Calculated properties

HSE06 hybrid DFT gives SnSr6O8 in Fm-3m, no. 225 a calculated band gap of 3.97 eV.
r2SCAN meta-GGA gives a (211)-oriented surface of Ni2BaP4 in Immm, no. 71 (spin polarization neglected) a surface energy of 0.68 J/m².
r2SCAN meta-GGA predicts that a (010)-oriented surface of BiSrO3 in P21/c, no. 14 has an ionization energy of 5.20 eV.
r2SCAN+rVV10 predicts that Cd2O2H2ClF in Pmc21, no. 26 has an electrons' distance to the next band at their edge of 1.95 eV, a holes' least distance to the next band, among the states near their edge of 0.00 eV, a hole mass in the lightest direction of 0.74 mₑ, a hole mass in the heaviest direction of 25 mₑ, a distance from the holes' edge to the other spin's of 0.00 eV and a holes' distance to the next band at their edge of 0.03 eV.
r2SCAN meta-GGA gives Sn2Ru2Sr in I4/mmm, no. 139 a formation energy of -0.27 eV per atom.
r2SCAN meta-GGA predicts that La4Mn3O12 in C2/m has a formation energy of -3.01 eV per atom.
r2SCAN+rVV10 predicts that Ni4Ge3Si in P21/m has a volume of 12.8 Å³ per atom.
r2SCAN meta-GGA gives a (001)-oriented surface of GaMg2Lu3Ge2O12 in P1, no. 1 a surface energy of 1.62 J/m².